| Crystal | Symmetry | System | Functional | Result |
|---|---|---|---|---|
| FeNaP$_{2}$O$_{6}$F$_{2}$ | #14 | - | r2SCAN+U shifted to the HSE06 gap | onset of direct absorption at 1 per μm 4.16 eV; calculated onset above band gap 0.07 eV; onset of direct absorption at 10 per μm 4.39 eV; direct absorption at 589 nm 0.00 per μm; efficiency of an ideal solar cell 0.5 μm thick by direct absorption 0.0 % |
| C14H8AgN5 | C2/c | - | r2SCAN+rVV10 | volume 11 Å³ per atom |
| silver chromium fluoride Ag$_{3}$CrF$_{8}$ | #21 | - | r2SCAN+U | states at the Fermi level per eV per atom of its element (Ag 4d) 0.21; states at the Fermi level per eV per atom of its element (Cr 3d) 0.22; states at the Fermi level per eV per atom of its element (F 2p) 0.048 |
| V-Al compound V$_{3}$Al | #123 | - | r²SCAN | states at the Fermi level 0.47 per eV per atom |
| Pt-Cu compound PtCu$_{5}$ | #8 | - | r²SCAN | mean Bader basin volume (Pt) 17.1 Å³; mean Bader basin volume (Cu) 11.3 Å³ |
| calcium gallium silicide CaGaSi | #194 | - | r²SCAN | field gradient Vzz (Ga) 3.26 ×10²¹ V/m²; field gradient's asymmetry (Ga) 0.00; quadrupole coupling size (Ga) 13.5 MHz; highest NQR line (Ga) 6.73 MHz; field gradient Vzz (Si) -0.84 ×10²¹ V/m²; field gradient's asymmetry (Si) 0.00 |
| Mg-Co compound Mg$_{2}$Co | #70 | - | r²SCAN | states at the Fermi level 0.30 per eV per atom |
| C19H12ClN3O | P-1 | - | HSE | calculated band gap 2.8 eV |
| CaMo3(BO3)4 | C2 | - | r2SCAN+U shifted to the HSE06 gap | refractive index at 589 nm (at 54° from a) 1.81; refractive index at 589 nm (along b) 1.97; refractive index at 589 nm (at 33° from c) 1.99 |
| Ba-Pd-Pt-Al compound BaPdPtAl$_{2}$ | #129 | - | r²SCAN | quadrupole coupling size (Pd) 184 MHz; highest NQR line (Pd) 55.2 MHz |
| ZnV$_{2}$O$_{9}$P$_{2}$ | #62 | - | r2SCAN+U | electron mass (along b) 2.0 m_e |
| titanium tin sulfide TiSnS$_{2}$ | #166 | - | r²SCAN | shear modulus 25.8 GPa; Young's modulus 68.2 GPa; Poisson ratio 0.32; density 4.51 g/cm³; hydrostatic bulk modulus 63.4 GPa; universal anisotropy index 4.3 |
| C$_{4}$H$_{16}$Br$_{6}$N$_{2}$Sn | #58 | - | r2SCAN+rVV10 | mean electron effective mass 0.85 electron masses |
| calcium aluminum silicide CaAl$_{2}$Si$_{2}$ | #164 | - | r²SCAN | colour CIELAB (L*) 74; colour CIELAB (a*) 0.00; colour CIELAB (b*) -6; colour CIELAB (C*) 6 |
| Ta-Co-Pd compound TaCoPd | #63 | - | r²SCAN | electrons per atom (filled shells, Ta 5d) 4.0; band centre from the Fermi level (filled shells, Ta 5d) -2.95 eV; electrons per atom (filled shells, Co 3d) 7.8; band centre from the Fermi level (filled shells, Co 3d) -2.43 eV; electrons per atom (filled shells, Pd 4d) 9.2; band centre from the Fermi level (filled shells, Pd 4d) -3.60 eV |
| ScMgNi | I4mm | - | r²SCAN | volume 18 Å³ per atom |
| Ca-Rh-Ir-Ga compound Ca$_{2}$Rh$_{3}$IrGa$_{4}$ | #115 | iridium-193 Mössbauer spectra | r²SCAN | isomer shift against Ir metal (Ir) -0.02 mm/s |
| potassium plutonium tin fluoride KPuSn$_{2}$F$_{8}$ | #2 | - | r²SCAN | volume 18 Å³ per atom |
| Fr$_{6}$H$_{5}$F | #12 | - | r2SCAN+rVV10 | nearest neighbours (Fr–F) 3.08 Å; nearest neighbours (Fr–H) 3.16 Å |
| Tl2Mg3Br8 | C2/m | - | r2SCAN+rVV10 | energy above hull 49 meV/atom; cohesive energy 3.13 eV/atom; density 4.58 g/cm³; formation energy with spin-orbit coupling -1.411 eV/atom |
| niobium nickel selenide NbNi$_{2}$Se$_{3}$ | #11 | - | r2SCAN+rVV10 | colour CIELAB (L*) 69; colour CIELAB (a*) -1; colour CIELAB (b*) -3; colour CIELAB (C*) 3 |
| Sb$_{2}$Se | #11 | - | r2SCAN+rVV10 | colour CIELAB (L*) 78; colour CIELAB (a*) -2; colour CIELAB (b*) -2; colour CIELAB (C*) 3 |
| Ba-Ca-Pt compound BaCa$_{3}$Pt | #221 | - | r²SCAN | sizes of spin moments (with spin-orbit coupling, Ba) 0.24 μB; net spin moment (with spin-orbit coupling) 0.89 μB per formula unit |
| Sc-Ni-In compound ScNiIn | #51 | - | r²SCAN | electrons per atom (filled shells, Sc 3d) 1.9; band centre from the Fermi level (filled shells, Sc 3d) -1.86 eV; electrons per atom (filled shells, Ni 3d) 8.9; band centre from the Fermi level (filled shells, Ni 3d) -1.83 eV; electrons per atom (filled shells, In 5s) 1.2; band centre from the Fermi level (filled shells, In 5s) -5.94 eV |